{"compound": "TiSn2As4", "space_group": "P-3m1", "method": "r²SCAN+rVV10", "formation energy [eV per atom]": -0.3}
{"compound": "FeTe", "space_group": "P2/c", "method": "r2SCAN", "formation energy [eV per atom]": -0.1}
{"compound": "Ca3ZnCoO6", "space_group": "C2/c", "method": "r²SCAN+U", "density [g/cm³]": 4.41, "energy above competing phases [meV/atom]": 68}
{"compound": "Y2Zn2Se5", "space_group": "Cm", "method": "r²SCAN+rVV10", "formation energy [eV per atom]": -1.6}